First-principles data

* freestanding (110)-oriented monoclinic ZrO2 (P21/c) thin film with a thickness of 8 cation layers, with 3 adsorbed H2O per face in a 39 Å² surface unit cell: r²SCAN+rVV10 (remark: not checked against measurements) surface stress along the cell's 5.29 Å edge (positive if tensile) 0.91 N/m, surface stress perpendicular to the cell's 5.29 Å edge (positive if tensile) 0.36 N/m, magnitude of the shear surface stress along the cell's 5.29 Å edge 0.44 N/m